First-principles data

[PBEsol] TaNiGe (Pnma, #62), (100) facet, slab thickness = 9.3 Å: work function Φ = 4.85 eV
[PBEsol] Ba3LaFe2O9 (P-3m1, #164), neutral native La interstitial (La(i)), calculated in a cell of 30 atoms: electronic density of states near the Fermi level (within about 0.4 eV) = 0.247 states/eV per atom, spin polarization near E_F = -67.19 %, total magnetic moment per cell = 13 Bohr magnetons, max. atomic spin moment m_s = 3.497 Bohr magnetons
[HISS+SOC] BiTe2Br4 (P-1, #2): theoretical energy band gap = 1.59 eV
[LDA] ScSb3Se4Te2 (P1), neutral Te vacancy (site 1 of 2), 30-atom cell, from the pure elements (remark: doubtful: it includes the strain energy of another functional's geometry): defect formation energy = 1.53 eV
[r2SCAN] Hf4TaN4 (I4/m, #87), (101) facet, slab thickness = 11.4 Å: ⟨d_NN⟩ = 2.154 angstrom, separation of the film's two opposite outermost atomic planes = 10.41 angstrom, shortest interatomic distance = 2.051 angstrom
[rMS-RPBEl] Ti5CN4 (I4/mmm, #139), (001) facet, slab thickness = 10.6 Å (remark: doubtful: it includes the strain energy of another functional's geometry): specific surface energy = 1.33 J m⁻²
[r2SCAN] Mo2GaC MAX phase (P63/mmc), Si substituting for C, 1 in 8: lattice constant a = 3.112 angstrom, unit cell dimension c = 13.01 angstrom, average distance from the dopant site to its 6 nearest neighbors = 2.344 angstrom, per-atom volume change ΔV/V_0 = 3.022 %
[PBEsol] high-pressure delta-V2O5, Sn dopant on a vanadium site (Sn(V)), 1 out of 12: ΔE_sub = 4.46 eV
[PET-OMAD-S (machine-learned potential)] Y5Ge3 (P63/mcm), neutral Y interstitial, 32-atom cell, Ge-rich: defect formation energy = 4.63 eV
[r2SCAN] RuSb (Pnma, #62), (010) facet, slab thickness = 3.8 Å: specific surface energy = 0.96 J m⁻²
[HSE06] SrLa2P (Cm, #8): electronic density of states near the Fermi level (within about 0.4 eV) = 1.024 states/eV per atom
[LDA] ζ′-Au5Sn, Fe dopant on a Sn site (Fe(Sn)), 1 out of 4 (remark: doubtful): electronic density of states near the Fermi level (within about 0.4 eV) = 0.431 states/eV per atom, total magnetic moment per cell = 3.387 Bohr magnetons
[r2SCAN+SOC] Y4SiGeS2 (I-4m2, #119), (100) facet, slab thickness = 14.1 Å (remark: doubtful: it includes the strain energy of another functional's geometry): specific surface energy = 0.79 J m⁻²
[PBEsol] MgGa (Cmcm, #63): electronic density of states near the Fermi level (within about 0.2 eV) = 0.310 states/eV per atom, ⟨v_F⟩ = 9.941 10⁵ m/s
[HSE06] Mg2Sb3As (Cm, #8) (remark: doubtful: it includes the strain energy of another functional's geometry): formation energy per atom = -0.23 eV per atom
[r2SCAN] Hf2Zr3Se10 (P-1, #2), As dopant on a Se site (As(Se)) (site 3 of 5), 1 out of 20 (remark: doubtful: it includes the strain energy of another functional's geometry): ΔE_sub = 2.28 eV
[SCAN+rVV10] BaGaAl (P4/nmm, #129), (100) facet, slab thickness = 4.4 Å: IP = 2.81 eV
[HSE06] HfZrS2Te2, Nb substituting for Hf in a sheet, 1 in 6: work function Φ = 5.05 eV
[r2SCAN] ScNbCo4 (F-43m, #216), neutral Sc vacancy (V(Sc)), 24-atom cell, μ_i = μ_i(pure element): defect formation energy = 2.36 eV
[PBEsol] HfNb2P (Cmcm, #63), (010) facet, slab thickness = 14.7 Å: work function Φ = 3.84 eV
[r2SCAN] Ag3Cu (P4/nmm, #129), (100) facet, slab thickness = 7.1 Å: ⟨d_NN⟩ = 2.680 angstrom, separation of the film's two opposite outermost atomic planes = 5.768 angstrom, shortest interatomic distance = 2.409 angstrom
[r2SCAN+SOC] Ba2Sr2Zn (I4/mmm, #139), (101) facet, slab thickness = 12.1 Å (remark: doubtful: it includes the strain energy of another functional's geometry): specific surface energy = 0.50 J m⁻²
[r2SCAN+SOC] Ba3MgLa3Se8 (R-3m, #166), neutral Se vacancy (V(Se)) (5-fold site), 30-atom cell, μ_i = μ_i(pure element) (remark: doubtful: it includes the strain energy of another functional's geometry): defect formation energy = 4.95 eV
[WC] MoCoGa (F-43m, #216), (110) facet, slab thickness = 5.9 Å (remark: doubtful: it includes the strain energy of another functional's geometry): specific surface energy = 2.69 J m⁻²
[PBEsol] VMo2C2 (R-3m, #166), (11-20) facet, slab thickness = 7.4 Å: work function Φ = 4.16 eV
[HSE06] MnBiO4 (Cmmm, #65), Mg dopant on a Mn site (Mg(Mn)), 1 out of 4: electronic density of states near the Fermi level (within about 0.4 eV) = 0.080 states/eV per atom, spin polarization near E_F = 14.59 %, total magnetic moment per cell = 10.36 Bohr magnetons, max. atomic spin moment m_s = 3.599 Bohr magnetons
[r2SCAN] Sc4Rh2CuZn (R-3m, #166), (10-10) facet, slab thickness = 6.6 Å: work function Φ = 3.40 eV
[HSE06] Au3TaSe4 (P-43m), neutral Se-on-Au antisite, 32-atom cell, from the pure elements (remark: doubtful: it includes the strain energy of another functional's geometry): defect formation energy = 3.62 eV
[PBEsol] Sc5RhIn4 (P4/mmm, #123), (110) facet, slab thickness = 8.9 Å (remark: doubtful): electronic density of states near the Fermi level (within about 0.2 eV) = 0.883 states/eV per atom
[HISS] ScTi3 (Pmmn, #59), (001) facet, slab thickness = 15.7 Å: theoretical energy band gap = 0.00 eV
[r2SCAN] CuSn2Sb3 (Cc, #9), Ga dopant on a Sn site (Ga(Sn)) (site 2 of 2), 1 out of 12: electronic density of states near the Fermi level (within about 0.4 eV) = 0.172 states/eV per atom
[SG4] Ni3Ge2 (R-3m, #166), (10-11) facet, slab thickness = 8.3 Å: work function Φ = 4.52 eV